DFT results

Si(110) with one H bonded to every outermost Si atom, etch step (*Si)(*SiH)2SiBr + Br(g) → (*SiH)2SiBr2 + *Si• (Br• breaking the Si-Si back bond), 1.25 nm² cell by RPBE//r2SCAN+rVV10 (remark: r2SCAN+rVV10 missed its lab check on barriers; a barrierless path may exist; a lower path may exist; semilocal DFT tends to lower or remove radicals' barriers; the etchant has already bound at the start; the saddle covers only part of the step; the saddle may be that of another motion) → reverse activation energy 0.73 eV
GaAs(110) with one OH on each top Ga and one H on each top As, etch step *Ga + *OH + HCl(g) → *Ga-Cl + H2O(g) (HCl turning OH into H2O), 1.35 nm² cell by ωB97M-V//r2SCAN+rVV10 (remark: not checked against measurements; a higher saddle may lie on the way; the saddle covers only a later part of the step; the saddle covers only part of the step; the surface is metastable, as it has a lower form) → barrier for the reverse step, starting from the adsorbed products 0.53 eV
AlN(10-10) clean surface, reaction Hf(NMe2)4 → Hf(NMe2)3* + NMe2* (dissociative adsorption), 0.93 nm² cell by rev-vdW-DF2//r2SCAN+rVV10 (remark: r2SCAN+rVV10 missed its lab check on barriers; a barrierless path may exist; a higher saddle may lie on the way; a lower path may exist; crowded by its periodic images; the saddle covers only a later part of the step; the saddle covers only part of the step) → reverse activation energy 0.20 eV
V_O near the a-SiO2/1L-MoS2 interface, 4.5 Å into the amorphous SiO2 from interface 1, total charge 0, reaction: Si-Si + H2O → Si-OH + H-Si by RPBE (remark: one path at one site in one model; may include a change elsewhere in the stack; the products have a lower arrangement; not checked against measurements) → reverse activation energy 2.68 eV
•Ga≡N3 defect near the interface of SiO2 on polar-face Al0.25Ga0.75N, 0.6 Å into the Al0.25Ga0.75N from interface 1, the metal face, (0001), of Al0.25Ga0.75N against SiO2, total charge 0, reaction: among the atoms of Ga-H + H′2, a step that breaks Ga-H and H-H and forms Ga-O and H-H by HSE (remark: one path at one site in one model; a more direct path may be much lower; the H2 is bound to the site; the products have a lower arrangement; not checked against measurements) → reverse activation energy 0.13 eV
GaN(0001) (0.75 ML OH + 0.25 ML H2O, occupying all Ga top sites), etch step *Ga + *OH + HF(g) + HF(g) → *Ga-F + HF(g) + H2O(g) (HF turning OH into H2O, with a second HF as the proton's relay), 1.05 nm² cell by RPBE//r2SCAN+rVV10 (remark: not checked against measurements; a higher saddle may lie on the way; the polar slab has an unscreened field; the saddle covers only a later part of the step; the saddle covers only part of the step; the saddle may be that of another motion; the surface is metastable, as it has a lower form) → reverse activation energy from an intermediate 0.35 eV
a Si dangling bond (backed by two Si and one O) near the interface of HfO2 on Si(001), 0.4 Å into the Si from interface 1, the upper (001) face of Si against HfO2, total charge 0, reaction: Si• + NH3 → Si-NH2 + H by r2SCAN+rVV10 (remark: one path at one site in one model; the bonds that change differ from those named; the released atom ends up bonded, not free; the products have a lower arrangement; not checked against measurements) → reverse activation energy 0.44 eV
hydroxylated α-cristobalite SiO2(101) surface with a single-silanol density of 4.9 OH/nm², etch step (*O)3Si(OH) + HF(g) + NH3(g) → (*O)3SiF + H2O(g) + NH3(g) (HF replacing OH, with NH3 as the proton's relay), 1.63 nm² cell by ωB97M-V//r2SCAN+rVV10 (remark: r2SCAN+rVV10 missed its lab check on barriers; a higher saddle may lie on the way; the saddle covers only a later part of the step; the saddle covers only part of the step) → barrier for the reverse step, starting from the adsorbed products 0.68 eV
an O vacancy near the interface of Al2SiO5 on GaN(0001), 2.4 Å into the amorphous Al2SiO5 from interface 1, the Ga face, (0001), of GaN against Al2SiO5, total charge +1, reaction: among the atoms of Si-H-Si, a step that breaks O-Al, O-Si, O-Al and Si-H and forms O-H, Al-O and Si-Si by r²SCAN (remark: one path at one site in one model; a more direct path may be much lower; the products have a lower arrangement; not checked against measurements) → reverse activation energy 1.79 eV
otherwise clean Ge(001)-2×1, reaction CH3* → CH2* + H* (decomposition of an adsorbed fragment; the group's H moves to a surface Ge atom that is three or more bonds from its site) at the two atoms of one dimer (Ge-CH3 and Ge-H), 2.56 nm² cell by RPBE//r2SCAN+rVV10 (remark: r2SCAN+rVV10 missed its lab check on barriers; a lower path may exist; may be too high, as neighbouring dimers tilt alike at a saddle; other bonds change too) → reverse activation energy 1.78 eV
otherwise bare Si(001)-(2×1), reaction CH3* + H* → CH4(g) (recombinative desorption) at facing atoms of two dimer rows (Ge-CH3 and Ge-H), 2.36 nm² cell by RPBE//r2SCAN+rVV10 (remark: r2SCAN+rVV10 missed its lab check on barriers; a bare dimer is flat rather than buckled in some state; a state with two lone dangling bonds may have a lower, spin-polarized form; its electronic state is in doubt) → ΔE‡_rev (adsorbed products) 1.25 eV
O vacancy close to an interface in the HfO2:Al/SiO2/Si(001) stack, 0.8 Å into the amorphous SiO2 from interface 2, the first interface of SiO2 with HfO2, total charge +1, reaction: among the atoms of Si-H-Si, a step that breaks Si-H, O-Si and Hf-O and forms Si-Si, O-Hf, O-Hf, O-H, O-Hf and O-Al by HISS (remark: one path at one site in one model; a more direct path may be much lower; an end point may not be fully relaxed; may include a change elsewhere in the stack; the products have a lower arrangement; not checked against measurements) → reverse activation energy 1.64 eV
an O vacancy near the interface of amorphous Al2O3 on amorphous SiO2, 6.1 Å into the amorphous SiO2 from interface 1, total charge 0, reaction: among the atoms of Si-Si + H2O, a step that breaks O-H and forms Si-H by r2SCAN+rVV10 (remark: one path at one site in one model; a more direct path may be much lower; may include a change elsewhere in the stack; the top is that of the reactants' approach, before the bond breaks; the bond breaks after this top; not checked against measurements) → reverse activation energy 3.47 eV
bare anatase TiO2(001), etch step *TiBr3 + HBr(g) → *TiBr3-Br + H (on 1 O), where Br is shared with Ti (HBr splitting its H-Br bond; once the site has reacted with 3 HBr), 1.28 nm² cell by ωB97M-V//r2SCAN+rVV10 (remark: not checked against measurements; a higher saddle may lie on the way; the product isn't quite the equation's; the saddle covers only a later part of the step; the saddle covers only part of the step; the surface is metastable, as it has a lower form) → reverse activation energy from an intermediate 1.14 eV
Ge dangling bond back-bonded to three Ge atoms near the GeO2/Ge(001) interface, 1.5 Å into the Ge from interface 2, total charge 0, reaction: Ge• + H2O → Ge-OH + H by r2SCAN+rVV10 (remark: one path at one site in one model; the end is hardly a minimum; the climb out of an intermediate well exceeds this barrier; more than one step, with one saddle converged; not checked against measurements) → reverse activation energy 0.02 eV
clean Nb(110), reaction WCl5 → WCl4* + Cl* (dissociative adsorption), 1.23 nm² cell by rev-vdW-DF2//r2SCAN+rVV10 (remark: r2SCAN+rVV10 missed its lab check on barriers; other bonds change too) → reverse activation energy 0.89 eV
an As dangling bond (backed by two Ga and one As) near the interface of Al2O3 on As-terminated GaAs(001), 1.6 Å into the GaAs from interface 2, the lower As-terminated (001) face of GaAs against Al2O3, total charge 0, reaction: As-H + H′2 → As-H′ + HH′ by HISS (remark: one path at one site in one model; an end point may not be fully relaxed; more than one step, with one saddle converged; the path dips below its end; not checked against measurements) → reverse activation energy 1.00 eV
Si dangling bond back-bonded to three C atoms near the Al2O3/4H-SiC(0001) interface, 0.8 Å into the 4H-SiC from interface 1, the Si face, (0001), of 4H-SiC against Al2O3, total charge 0, reaction: Si• + HCl → Si-Cl + H by r²SCAN (remark: one path at one site in one model; a doubtful saddle; no saddle lies above both ends; the path dips below its end; not checked against measurements) → reverse activation energy 0.76 eV
intact Si–Si bond near the interface between SiO2 and relaxed Si0.5Ge0.5(001), 0.7 Å into the Si0.5Ge0.5 from interface 2, total charge +1, reaction: Si-H-Si → Si-Si + H on a nearby anion by HSE (remark: one path at one site in one model; the products have a lower arrangement; not checked against measurements) → reverse activation energy 1.42 eV, energy change of the reaction (products minus reactants) 0.41 eV
amorphous Si3N4 with NH2 and NH surface densities of 4.3 and 4.3 nm⁻², etch step (*N)2(*NH)SiF + HF(g) + NH3(g) → (*N)2SiF2 + *NH2 + NH3(g) (HF breaking the Si-N back bond (to *NH), with NH3 as the proton's relay), at the Si that starts bonded to F at 1.61, N at 1.70, N at 1.78 and N at 1.82 Å, whose 1.70 Å bond breaks, 1.16 nm² cell by rev-vdW-DF2//r2SCAN+rVV10 (remark: r2SCAN+rVV10 missed its lab check on barriers; a barrierless path may exist; a higher saddle may lie on the way; its edge-sharing tetrahedra may be unusually reactive; one patch of a glass that a learned potential made; one site of one small amorphous model; other bonds change too; the saddle covers only a later part of the step; the saddle covers only part of the step; the saddle may be that of another motion; the surface is metastable, as it has a lower form) → ΔE‡_rev (adsorbed products → TS) 0.06 eV
AsGaIn≡As• centre near the interface of Al2O3 on As-terminated In0.5Ga0.5As(001), 1.4 Å into the In0.5Ga0.5As from interface 2, the lower As-terminated (001) face of In0.5Ga0.5As against Al2O3, total charge 0, reaction: among the atoms of As• + H2S, a step that forms As-S by LC-ωPBE (remark: one path at one site in one model; a more direct path may be much lower; a doubtful saddle; no saddle lies above both ends; not checked against measurements) → reverse activation energy 0.18 eV
hydroxylated (0001) surface of α-Al2O3 with a bridging OH density of 15.3 nm⁻², reaction O-H* + MoF6 → O-MoF5* + HF (first ligand exchange), 1.37 nm² cell by rev-vdW-DF2//r2SCAN+rVV10 (remark: r2SCAN+rVV10 missed its lab check on barriers) → reverse reaction barrier, largest minimum-to-saddle-point rise 0.81 eV
a-Ta2O5 with 4.7 OH/nm², reaction O-Zr(NMe2)3* + H2O → O-Zr(NMe2)2(OH)* + HNMe2 (co-reactant's ligand exchange; following O-H* + Zr(NMe2)4 → O-Zr(NMe2)3* + HNMe2; the grafted Zr is bonded to two O and one OH of the surface), 1.27 nm² cell by HSE06-D3(BJ)//r2SCAN+rVV10 (remark: r2SCAN+rVV10 missed its lab check on barriers; a higher saddle may lie on the way; one patch of a glass that a learned potential made; other bonds change too; the reference surface relaxed to a lower form; the starting fragment isn't quite the equation's) → ΔE‡_rev (adsorbed products) 1.77 eV, Ea,overall incl. desorption (largest energy increase from any state to a later one) 0.88 eV
Si dangling-bond site (neighbours: two C, one O) near the SiO2-on-3C-SiC(001) interface, 0.7 Å into the 3C-SiC from interface 1, total charge 0, reaction: Si• + H2 → Si-H + H by r²SCAN (remark: one path at one site in one model; the end is hardly a minimum; the same calculation in HSE06 missed its lab check) → reverse activation energy 0.02 eV, energy change of the reaction (products minus reactants) 0.67 eV